Simulation summary

## monoclinic zirconium(IV) oxide (space group P2_1/c, No. 14), O vacancy, charge -1, spin 1/2, on the O site with 4 Zr at a mean 2.21 Å, about C1 symmetry, nucleus: Zr with 6 O at 2.03 to 2.32 Å, 3.31 Å from the atom with the most spin
HSE06 results
remark: hardly checked against measurements for such a metal; much of the isotropic part may be the PAW potential's error; the isotropic part is numerically unsure by about 3 MHz; the orbital term is left out, and may be large; the isotropic part lacks core polarization
A(⁹¹Zr) principal value (smallest in magnitude): 3.96 MHz
A(⁹¹Zr) principal value (middle in magnitude): 10.7 MHz
largest-magnitude principal value of the ⁹¹Zr hyperfine tensor: 17.8 MHz

## ordered Hf0.5Zr0.5O2 (space group Pc, No. 7), substitutional F impurity at the O site paired with H in an interstitial position, polar orthorhombic phase, Hf and Zr in alternate (001) planes, charge +1, spin 1/2, on the O site with 1 Hf and 2 Zr at a mean 2.11 Å, about C1 symmetry, nucleus: Zr with 6 O at 2.10 to 2.40 Å and 1 F at 2.20 Å, with the most spin
HSE06 results
remark: hardly checked against measurements for such a metal; this charge is never the stable one; much of the isotropic part may be the PAW potential's error; the isotropic part is numerically unsure by about 3 MHz; the orbital term is left out, and may be large; the isotropic part lacks core polarization
A(⁹¹Zr) principal value (smallest in magnitude): 55.5 MHz
A(⁹¹Zr) principal value (middle in magnitude): 83.8 MHz
largest-magnitude principal value of the ⁹¹Zr hyperfine tensor: 106 MHz